Computed values

Calculations on a surface Co atom (bonded to 9 Co, and to Mo of the adsorbate; 0.1 Å below the adsorbate-free surface's top heavy atom) beside the adsorbed product of the step MoO2Cl* → MoO2* + Cl* (earlier: MoO2Cl2 dissociates at its bond to Cl) on bare Co(0001) (coverage 1.19 per nm²) with r²SCAN ΔSCF on r²SCAN+rVV10 geometries (remark: its lab check passed, but had no case like this; its calibration, in a metal, may not carry over; the product may have lower forms; about the mean of a spin-split line) yield a Co 2p3/2 core-level binding energy relative to EF (calibrated against one experimental peak) of 778.57 eV.